4H-silicon carbide (space group P63mc), K hopping between interstitial positions, q=+1 by r²SCAN (remark: r2SCAN's barrier changed by -0.42 eV from the smaller supercell to the larger, so it may not be converged in the cell's size; At the highest saddle the closed shell isn't the lowest electronic state) -> migration barrier within the (0 0 1) plane 2.03 eV, upper bound on the 3D migration barrier 3.14 eV